Simulation summary

## Ge2 V1 Zr1 (space group Cmmm, #65), P = 5 GPa
DFT-LDA results
density of states within about 0.2 eV of the Fermi energy: 0.687 states/eV per atom
avg. Fermi velocity v$_{F}$: 3.101 10⁵ m/s

## As1 B1 Ga1 Sb1 (space group Pmm2, #25)
DFT-LDA results
remark: doubtful
density of states within about 0.2 eV of the Fermi energy: 0.063 states/eV per atom

## Pb2HfNbO6 (space group P4/mmm), -0.75% biaxial strain in the (001) plane
optB88-vdW results
density of states within about 0.2 eV of the Fermi energy: 0.381 states/eV per atom
mean in-plane normal stress in the tension-positive convention: -2.714 GPa

## Al2 As3 Ga3 N2 (space group R3m, #160)
r²SCAN results
density of states within about 0.2 eV of the Fermi energy: 0.077 states/eV per atom

## Lu1 Sm1 Te2 (space group R$\bar{3}$m, #166)
GGA-PBEsol results
density of states within about 0.2 eV of the Fermi energy: 2.195 states/eV per atom
avg. Fermi velocity v$_{F}$: 1.083 10⁵ m/s
spin polarisation in the vicinity of the Fermi level: 82.55 %
largest on-site spin moment: 5.585 μB

## ordered W$_{0.5}$Mo$_{0.5}$ (space group Cmmm, #65), +1.6% (100) biaxial strain
r²SCAN results
density of states within about 0.2 eV of the Fermi energy: 0.495 states/eV per atom
avg. Fermi velocity v$_{F}$: 7.902 10⁵ m/s
mean in-plane normal stress in the tension-positive convention: 8.541 GPa

## Hf1 Mo1 N2 (space group P$\bar{3}$m1, #164), (0001) biaxial strain, ε$_{∥}$ = -4.5%, ε$_{⊥}$ = 0
GGA-PBE results
density of states within about 0.2 eV of the Fermi energy: 0.217 states/eV per atom
avg. Fermi velocity v$_{F}$: 4.134 10⁵ m/s
energy relative to the unstrained structure: 99.48 meV atom⁻¹
mean in-plane normal stress in the tension-positive convention: -35.72 GPa

## YRe2SiC (space group Cmcm), -1% biaxial strain in the (001) plane
GGA-PBE results
density of states within about 0.2 eV of the Fermi energy: 0.452 states/eV per atom
energy relative to the unstrained structure: 3.771 meV atom⁻¹
mean in-plane normal stress in the tension-positive convention: -3.489 GPa